{"formula": "Nb1 O8 Ta1 V2", "sg": "Immm, no. 71", "xc": "HSE06", "remark": "doubtful: it includes the strain energy of another functional's geometry", "formation enthalpy [eV per atom]": -2.8}
{"formula": "F6 Ga1 Y1", "sg": "Fm-3m, no. 225", "xc": "BLYP", "remark": "doubtful: it includes the strain energy of another functional's geometry", "formation enthalpy [eV per atom]": -3.5}
{"formula": "Fr2 Sb3", "sg": "Fmmm, no. 69", "xc": "PBEsol", "formation enthalpy [eV per atom]": -0.3}
{"formula": "Hf3 In3 Ti2", "sg": "P63/mcm, no. 193", "xc": "r²SCAN", "formation enthalpy [eV per atom]": -0.2}